Calculated properties

## spinel Fe2O4Ti (Fd-3m, cubic)
GGA-PBEsol results
largest spin moment on one atom: 3.551 μB
expt.: Fe2O4Ti (phase not stated): ordered moment 4.2 μB (for Fe, 4.2 K)

## Zn2SSe (R3m), -0.8% uniaxial strain along [0001]
GGA-PBEsol results
mean transverse strain: 0.202 %

## rhombohedral intermetallic TiMo (R-3m, rhombohedral)
r²SCAN results
remark: doubtful: it includes the strain energy of another functional's geometry
formation energy: 0.23 eV/atom

## SiGe3 (P63mc)
r²SCAN results
theoretical smallest direct gap: 0.526 eV

## tetragonal ordered Sn0.5Si0.5C (P-4m2, tetragonal)
HSE results
theoretical band gap: 1.90 eV

## Mg2TeS (Cm)
PET-OMat-S (machine-learned potential) results
formation energy: -1.13 eV/atom

## hexagonal ordered Ta0.5Nb0.5N (P-6, hexagonal)
GGA-PBEsol results
formation energy: -1.37 eV/atom

## trigonal Cd2S3SeZn2 (P3m1, trigonal)
Stillinger-Weber (force field) results
elastic constant C44: 29.35 GPa

## hexagonal intermetallic AgAl (P-6m2, hexagonal), under biaxial strain of +0.8% in the (0001) plane
PW91 results
theoretical band gap: 0.00 eV

## tetragonal europium gold germanide (EuAu3Ge) (P4/nmm, tetragonal)
PBE+U results
lattice constant a: 6.396 Å
lattice constant c: 5.523 Å

## orthorhombic lithium silver fluoride (LiAgF2) (Pmn2_1, orthorhombic)
SevenNet-0+D3(BJ) (machine-learned potential) results
remark: doubtful: it relaxed to a cell whose proportions differ from the given one's by over 8%
energy relative to the I-42d structure: -9.31 meV/atom

## tetragonal AsAuLi2Te4 (P-42m, tetragonal)
GGA-PBEsol results
density: 5.600 g/cm³
mean distance to the nearest neighbour: 2.666 Å
lattice constant a: 6.179 Å
mean distance from the Te site to its 4 nearest neighbours: 2.676 Å

## trigonal CGeTa2 (P3m1, trigonal)
r2SCAN+SOC results
formation energy: 0.14 eV/atom

## AgY2Ge2 (P4/mbm), +1% biaxial strain in the (100) plane
PET-OMAD-S (machine-learned potential) results
energy relative to the unstrained cell: 1.455 meV/atom
mean in-plane stress, positive in tension: 1.101 GPa

## monoclinic GaIMnTe2 (P2/m, monoclinic)
r²SCAN results
net magnetic moment: 0.00 μB/atom

## orthorhombic intermetallic ScZrTaV (Pmm2, orthorhombic)
RPBE results
remark: doubtful: it includes the strain energy of another functional's geometry
formation energy: 0.30 eV/atom